Calculated properties

Q: What does r²SCAN+rVV10 with HSE06 band edges give for Si in an interstitial position (Si_i) in 2H-MoTe2 (in the growth that favours it most, with chemical potentials relative to the elements of -0.29 eV for Si) (remark: a lower state may be missing; not converged with the cell's size; the defect may not keep this charge in a larger cell; not checked against measurements)?
A: The defect formation energy ΔHD,q (q = +2, EF = EV) is 1.39 eV.

Q: What does r²SCAN+rVV10 with HSE06 band edges + a hydrogenic model with r²SCAN's band mass give for P in an interstitial position (P_i) in zinc-blende InSb in F-43m (in the growth that favours it most, with chemical potentials relative to the elements of -0.3 eV for P) (remark: an unsure finite-size correction; a lower state may be missing; not checked against measurements)?
A: The defect formation energy ΔHD,q (q = 0, EF = EV) is 2.51 eV.

Q: What does HSE give for Mo in an interstitial position (Mo_i) in monoclinic Al7ScN8 in Cm (an ordered alloy, with the pure elements as reservoirs) (remark: a lower state may be missing; a hybrid suits this metal reservoir poorly; not checked against measurements)?
A: The defect formation energy ΔHD,q (q = 0, EF = EV) is 8.07 eV.

Q: What does r²SCAN with HSE06 band edges give for P on Zn's site in zinc-blende ZnSe in F-43m (in the growth that favours it most, with chemical potentials relative to the elements of 0 eV for P and -1.5 eV for Zn) (remark: not checked against measurements)?
A: The defect formation energy ΔHD,q (q = +2, EF = EV) is 0.57 eV, the defect formation energy ΔHD,q (q = +1, EF = EV) is 0.93 eV, the defect formation energy ΔHD,q (q = 0, EF = EV) is 2.41 eV, the defect formation energy ΔHD,q (q = -1, EF = EV) is 4.43 eV, the defect formation energy ΔHD,q (q = -2, EF = EV) is 7.07 eV and the defect formation energy ΔHD,q (q = -3, EF = EV) is 9.93 eV.

Q: What does r²SCAN with HSE06 band edges give for interstitial Pt in rutile SnO2 in P42/mnm (in the growth that favours it most, with chemical potentials relative to the elements of 0 eV for Pt) (remark: a lower state may be missing; not checked against measurements)?
A: The defect formation energy ΔHD,q (q = +2, EF = EV) is 0.41 eV.

Task: estimate the r²SCAN with HSE06 band edges result for In-site Na (Na_In) in rhombohedral GaInZnO4 in R3m (in the growth that favours it most, with chemical potentials relative to the elements of -2.34 eV for Na and -2.98 eV for In) (remark: not checked against measurements).
Answer: defect formation energy ΔHD,q (q = 0, EF = EV) 4.70 eV, defect formation energy ΔHD,q (q = -2, EF = EV) 6.10 eV and E_form (EF at midgap) 3.08 eV

Q: What does r²SCAN with HSE06 band edges give for Co in an interstitial position (Co_i) in Ge-I (in the growth that favours it most, with chemical potentials relative to the elements of -0.25 eV for Co) (remark: an unsure finite-size correction; a lower state may be missing; not checked against measurements)?
A: The defect formation energy ΔHD,q (q = +1, EF = EV) is 2.02 eV, the defect formation energy ΔHD,q (q = 0, EF = EV) is 2.56 eV, the defect formation energy ΔHD,q (q = -1, EF = EV) is 3.41 eV and the E_form (EF at midgap) is 2.40 eV.

Q: What does r²SCAN with HSE06 band edges give for Cr in an interstitial position (Cr_i) in Al2MgO4 spinel in Fd-3m (in the growth that favours it most, with chemical potentials relative to the elements of 0 eV for Cr) (remark: a lower state may be missing; the defect may not keep this charge in a larger cell; an unsure finite-size correction; not checked against measurements)?
A: The defect formation energy ΔHD,q (q = +5, EF = EV) is -6.97 eV.

Task: estimate the r²SCAN with HSE06 band edges result for N in an interstitial position (N_i) in monoclinic Ga2O3 (in the growth that favours it most, with chemical potentials relative to the elements of -1.03 eV for N) (remark: a lower state may be missing; an unsure finite-size correction; not checked against measurements).
Answer: defect formation energy ΔHD,q (q = +3, EF = EV) 0.37 eV

Q: What does r²SCAN with HSE06 band edges give for Cu-site Ti (Ti_Cu) in cuprite (Cu2O) (in the growth that favours it most, with chemical potentials relative to the elements of -6.86 eV for Ti and 0 eV for Cu) (remark: an unsure finite-size correction; not checked against measurements)?
A: The defect formation energy ΔHD,q (q = +3, EF = EV) is 3.76 eV.

Task: estimate the r²SCAN+rVV10 with HSE06 band edges result for P on Te's site in α-As2Te3 in C2/m (on the 4i site with 3 As neighbours at a mean 2.80 Å, in the growth that favours it most, with chemical potentials relative to the elements of 0 eV for P and -0.01 eV for Te) (remark: not checked against measurements).
Answer: defect formation energy ΔHD,q (q = -1, EF = EV) 1.05 eV and E_form (EF at midgap) 0.67 eV

Task: estimate the r²SCAN with HSE06 band edges result for La-site Ag (Ag_La) in hexagonal La2O3 in P-3m1 (in the growth that favours it most, with chemical potentials relative to the elements of 0 eV for Ag and -7.53 eV for La) (remark: not checked against measurements).
Answer: defect formation energy ΔHD,q (q = +2, EF = EV) -0.23 eV, defect formation energy ΔHD,q (q = +1, EF = EV) 1.47 eV, defect formation energy ΔHD,q (q = 0, EF = EV) 2.15 eV, defect formation energy ΔHD,q (q = -1, EF = EV) 4.07 eV, defect formation energy ΔHD,q (q = -2, EF = EV) 5.72 eV and defect formation energy ΔHD,q (q = -3, EF = EV) 10.74 eV

Task: estimate the r²SCAN+rVV10 with HSE06 band edges result for W-site Cd (Cd_W) in 2H-WSe2 in P6_3/mmc (in the growth that favours it most, with chemical potentials relative to the elements of -1.45 eV for Cd and -1.83 eV for W) (remark: not checked against measurements).
Answer: defect formation energy ΔHD,q (q = +1, EF = EV) 4.00 eV, defect formation energy ΔHD,q (q = 0, EF = EV) 4.13 eV, defect formation energy ΔHD,q (q = -1, EF = EV) 4.58 eV, defect formation energy ΔHD,q (q = -2, EF = EV) 5.74 eV, defect formation energy ΔHD,q (q = -3, EF = EV) 7.32 eV and E_form (EF at midgap) 3.83 eV

Q: What does r²SCAN with HSE06 band edges + a polaron self-interaction correction give for B-site Be (Be_B) in monoclinic Al7BN8 in Cm (an ordered alloy, in the growth that favours it most, with chemical potentials relative to the elements of -1.33 eV for Be and -1.72 eV for B) (remark: the host itself is unstable; the chemical potentials are unsure; not checked against measurements)?
A: The defect formation energy ΔHD,q (q = 0, EF = EV) is 0.06 eV.

Q: What does r²SCAN with HSE06 band edges give for Ru on Ti's site in tetragonal PbTiO3 in P4mm (in the growth that favours it most, with chemical potentials relative to the elements of 0 eV for Ru and -6.58 eV for Ti) (remark: not checked against measurements)?
A: The defect formation energy ΔHD,q (q = -4, EF = EV) is 12.09 eV and the E_form (EF at midgap) is 0.85 eV.

Q: What does r²SCAN+rVV10 with HSE06 band edges give for Zn in an interstitial position (Zn_i) in rhombohedral Sb2Te3 (in the growth that favours it most, with chemical potentials relative to the elements of -0.85 eV for Zn) (remark: an unsure finite-size correction; a lower state may be missing; not checked against measurements)?
A: The defect formation energy ΔHD,q (q = +2, EF = EV) is 0.91 eV and the E_form (EF at midgap) is 1.34 eV.